Calculated properties

[rev-vdW-DF2 on r²SCAN+rVV10 geometries] glassy La2Si2O7, reaction Si-O + H2 → Si-H + H-O of one molecule with one Si-O bond, at one 1.63 Å bond picked for a low transition state, with the attacked Si bonded to 4 O, and the leaving O to 1 Si and 2 La at angles of 99° and 124° to the bond (remark: barely checked against measurements; a learned potential made the glass; other bonds change too; probably about 0.2 eV too low, to judge by coupled cluster on molecules; the search is unsure in glasses with a metal; the highest of 2 saddles; includes a lasting rearrangement of the glass; a higher saddle may lie on the way): reaction barrier measured from the free molecule and the empty glass = 1.59 eV
[HSE06-D3(BJ)//r²SCAN+rVV10] dried amorphous SiO2, with strained, exposed Si and 1.4 free OH per nm², reaction O-H* + SiH3(NiPr2) → O-SiH3* + HNiPr2 (first ligand exchange), 1.45 nm² cell (remark: r2SCAN+rVV10 missed its lab check on barriers; one patch of a glass that a learned potential made): energy of the transition state with respect to the infinitely separated reactants = -0.66 eV, ΔE‡_rev (adsorbed products → TS) = 0.90 eV, maximum rise in energy from any state to a later one on the full reaction and desorption profile = 0.72 eV
[rev-vdW-DF2 on r²SCAN+rVV10 geometries] glassy LaAlO3, reaction Al-O + H2 → Al-H + H-O of one molecule with one Al-O bond, at one 1.76 Å bond picked for a low transition state, with the attacked Al bonded to 4 O, and the leaving O to 1 Al and 3 La at angles of 84°, 123° and 131° to the bond (remark: barely checked against measurements; a learned potential made the glass; other bonds change too; probably about 0.2 eV too low, to judge by coupled cluster on molecules; the search is unsure in glasses with a metal; the attacked bond doesn't fully break; a higher saddle may lie on the way): reaction barrier measured from the free molecule and the empty glass = 1.16 eV
[r²SCAN+rVV10] glassy As2Se3, reaction Se-Se + HF → Se-F + H-Se of one molecule with one Se-Se bond, at one 2.37 Å bond picked as typical, with the attacked Se bonded to 1 Se and 1 As, and the leaving Se to 1 Se and 1 As at an angle of 90° to the bond (remark: barely checked against measurements; a learned potential made the glass; other bonds change too; probably about 0.2 eV too low, to judge by coupled cluster on molecules): reaction barrier measured from the free molecule and the empty glass = 1.64 eV, activation energy Ea from the lowest-energy pre-reaction state at the bond = 1.96 eV